First-principles data

r²SCAN gives Y4RuCd [F-43m] an energy of the cheapest swap of two unlike atoms of 0.97 eV.
r²SCAN+rVV10 predicts that a (110)-oriented surface of PbGeS2 [Pmc2_1, No. 26] has a semilocal electron affinity of 3.60 eV and a semilocal ionisation energy of 4.88 eV.
r²SCAN gives matlockite-type SrClF a shear modulus of 28 GPa and a Young's modulus of 71 GPa.
r²SCAN+rVV10 predicts that ordered CuIn0.5Ga0.5TeSe [C2, No. 5] has a bulk modulus of 61 GPa.